| crystal | case | theory | remark | result |
|---|---|---|---|---|
| hydroxylated α-Al2O3(0001), with 15.3 bridging OH per nm² | surface O atom (bonded to 2 Al, and to Al of the adsorbate; accepting an H bond from O; 0.1 Å above the adsorbate-free surface's top heavy atom) beside the adsorbed product of the step O-AlEt2* + H2O → O-AlEt(OH)* + C2H6 (earlier: AlEt3 monomer binds at O-H and loses Et as C2H6), coverage 0.73 per nm² | PBEsol ΔSCF on r2SCAN+rVV10 geometries | its lab check passed, but had no case like this; the product may have lower forms | O 1s core ionization energy (relative to the vacuum level of the surface with no adsorbate, calibrated using one experimental peak) 534.24 eV; O 1s core-level shift with respect to the substrate line -0.10 eV |
| bare monoclinic HfO2(-111) | O atom (in C5H7O2; bonded to C, and to Hf of the surface; one of 2 alike) of reacted acetylacetone (enol) (split into C5H7O2 (on Hf) and H (on O)), coverage 0.76 per nm² | HSE06 ΔSCF on r2SCAN+rVV10 geometries | its lab check passed, but had no case like this; other products may be lower | O 1s core ionization energy (relative to the vacuum level of the surface with no adsorbate, calibrated using one experimental peak) 536.74 eV; O 1s core-level shift with respect to the substrate line 1.26 eV |
| OH-terminated α-cristobalite SiO2(101) bearing 4.9 single Si–OH groups per square nanometer | surface O atom (bonded to Si, and to Zr of the adsorbate; 0.3 Å below the adsorbate-free surface's top heavy atom) beside the adsorbed product of the step O-Zr(C5H5)(NMe2)2* → O-ZrH(C5H5)(NMe2)* + MeN=CH2 (earlier: ZrCp(NMe2)3 binds at O-H and loses NMe2 as HNMe2), at a coverage of 0.61/nm² | r2SCAN ΔSCF on r2SCAN+rVV10 geometries | its lab check passed, but had no case like this; the product may have lower forms | O 1s core ionization energy (relative to the vacuum level of the surface with no adsorbate, calibrated using one experimental peak) 536.73 eV; O 1s core-level shift with respect to the substrate line -1.24 eV; O 1s BE shift from the substrate line (initial-state part only) -0.44 eV; relaxation contribution to the O 1s chemical shift with respect to the substrate peak -0.80 eV |
| Mo(110)–amorphous Al2O3–Mo(110) junction with O added at an areal density of 6.2 nm⁻² | O atom (bonded to 1 Al at 1.75 Å and 2 Mo at 2.01 to 2.20 Å; 1.7 Å into the amorphous Al2O3 from the electrode's outer plane) in a stack | r2SCAN ΔSCF | atoms' shifts narrowly missed their lab check; one small model of the interface; the stack has a lower, rebuilt form; the oxide's binding energies are probably too high | XPS binding energy of O 1s with respect to the Fermi level, calibrated to a single experimental line 530.10 eV |